[LAK] ScIn2AlO6 (R3, rhombohedral), R3 order with 100% unlike pairs (remark: doubtful: it includes the strain energy of another functional's geometry): energy relative to the R3 order with 42% unlike pairs = -4.400 meV/atom